Simulation summary

DFT-r2SCAN run on MgMn4Ge3 in Cmcm finished: maximum magnetic moment on an individual atom = 3.61 Bohr magnetons, saturation magnetization = 0.00 T, absolute value of the spin polarization at EF = 0.00 %, E(lowest non-FM order) − E(FM) = -18 meV per magnetic atom
r2SCAN+U run on Ag1 Co1 F5 in C2/c, No. 15 finished: maximum magnetic moment on an individual atom = 3.05 Bohr magnetons, saturation magnetization = 0.00 T, E(lowest non-FM order) − E(FM) = -26 meV per magnetic atom
r2SCAN+rVV10 run on Ge1 O6 Ru1 Y1 in P312, No. 149 finished: maximum magnetic moment on an individual atom = 1.55 Bohr magnetons, saturation magnetization = 0.00 T, E(lowest non-FM order) − E(FM) = -34.7 meV per magnetic atom
DFT-r2SCAN run on Mg1 Sn2 Y3 in Pmc2₁, No. 26 (remark: the magnetic order is undecided) finished: maximum magnetic moment on an individual atom = 0.21 Bohr magnetons, saturation magnetization = 0.10 T, absolute value of the spin polarization at EF = 27 %, E(lowest non-FM order) − E(FM) = -1 meV per magnetic atom
r2SCAN+U+rVV10 run on V2WO7 in P21 finished: maximum magnetic moment on an individual atom = 0.87 Bohr magnetons, saturation magnetization = 0.22 T, E(lowest non-FM order) − E(FM) = 3 meV per magnetic atom
DFT-r2SCAN run on Fe2 Ge2 Th1 in I4/mmm, No. 139 finished: maximum magnetic moment on an individual atom = 2.61 Bohr magnetons, saturation magnetization = 0.00 T, absolute value of the spin polarization at EF = 0.00 %, E(lowest non-FM order) − E(FM) = -11 meV per magnetic atom
DFT-HSE06 run on Na2AgSiO4 in P4/nmm finished: maximum magnetic moment on an individual atom = 0.45 Bohr magnetons, saturation magnetization = 0.00 T, E(lowest non-FM order) − E(FM) = -42 meV per magnetic atom
DFT-r2SCAN run on C1 Ti8 in Fm3̄m, No. 225 finished: maximum magnetic moment on an individual atom = 0.74 Bohr magnetons, saturation magnetization = 0.00 T, absolute value of the spin polarization at EF = 0.00 %, E(lowest non-FM order) − E(FM) = -14 meV per magnetic atom
DFT-r2SCAN run on Cd3 Cr9 S15 Te1 in P1, No. 1 finished: maximum magnetic moment on an individual atom = 3.29 Bohr magnetons, saturation magnetization = 0.59 T, E(lowest non-FM order) − E(FM) = 9 meV per magnetic atom
DFT-r2SCAN run on Cr1 Pa2 Si2 in C2/c, No. 15 finished: maximum magnetic moment on an individual atom = 2.82 Bohr magnetons, saturation magnetization = 0.00 T, absolute value of the spin polarization at EF = 0.00 %, E(lowest non-FM order) − E(FM) = -40 meV per magnetic atom
DFT-r2SCAN run on Al3 Pt2 V1 in R3̄m, No. 166 finished: maximum magnetic moment on an individual atom = 2.17 Bohr magnetons, saturation magnetization = 0.17 T, absolute value of the spin polarization at EF = 22 %, E(lowest non-FM order) − E(FM) = -18 meV per magnetic atom
r2SCAN+U run on Ac1 Fe1 O6 Sr1 Ta1 in P2₁, No. 4 finished: maximum magnetic moment on an individual atom = 3.43 Bohr magnetons, saturation magnetization = 0.00 T, E(lowest non-FM order) − E(FM) = -5 meV per magnetic atom
DFT-r2SCAN run on Cs2Cm2O5 in Imma finished: maximum magnetic moment on an individual atom = 5.82 Bohr magnetons, saturation magnetization = 0.78 T, absolute value of the spin polarization at EF = 100 %, E(lowest non-FM order) − E(FM) = 49 meV per magnetic atom
r2SCAN+rVV10 run on F2 N1 Ru1 in C2/c, No. 15 (remark: the magnetic order is undecided) finished: maximum magnetic moment on an individual atom = 0.30 Bohr magnetons, saturation magnetization = 0.06 T, absolute value of the spin polarization at EF = 61 %, E(lowest non-FM order) − E(FM) = 0.0 meV per magnetic atom
r2SCAN+U run on Y3MnO6 in P2/c finished: maximum magnetic moment on an individual atom = 3.25 Bohr magnetons, saturation magnetization = 0.00 T, E(lowest non-FM order) − E(FM) = -9 meV per magnetic atom
r2SCAN+rVV10 run on Mg3NiSb in P63/m (remark: the magnetic order is undecided) finished: maximum magnetic moment on an individual atom = 0.75 Bohr magnetons, saturation magnetization = 0.00 T, absolute value of the spin polarization at EF = 0.00 %, E(lowest non-FM order) − E(FM) = 0.0 meV per magnetic atom